Computed values

hexagonal La₂Ni₂SiAs [P6̄m2] / PBEsol (remark: without LO-TO splitting) / top optical phonon: 318 cm-1
TiNH [F-43m], +4.5% shear strain between [001] and [110] / r²SCAN (remark: without LO-TO splitting) / top optical phonon: 1244 cm-1
orthorhombic ScSn [Cmcm] / HSE06 (remark: without LO-TO splitting) / top optical phonon: 232 cm-1
orthorhombic LiBaN [Pnma] / PBEsol (remark: without LO-TO splitting) / top optical phonon: 589 cm-1
tetragonal Ag₂CdSiSe₄ [I4̄2m] / PET-OMAD-S (machine-learned potential) (remark: without LO-TO splitting) / top optical phonon: 397 cm-1
tetragonal strontium orthogermanate [I4/mmm], biaxial ε∥ = +1%, (001) plane / PBEsol (remark: without LO-TO splitting) / top optical phonon: 571 cm-1
tetragonal Rb₂SrMgBi₂ [P4̄m2] / MACE-MPA-0 (machine-learned potential) (remark: without LO-TO splitting) / top optical phonon: 157 cm-1
cubic barium iron tantalate [Fm3̄m], using the Ba₂AlTaO₆ cell parameters / r²SCAN (remark: without LO-TO splitting) / top optical phonon: 846 cm-1